DFT results

optB86b-vdW run on rhombohedral Hf3NbN3 in R3m finished: computed VBM–CBM gap = 0.00 eV
hybrid DFT (HSE06) run on Ag2HfWO6 in R-3, on the lattice of Na2HfWO6 finished: computed VBM–CBM gap = 3.06 eV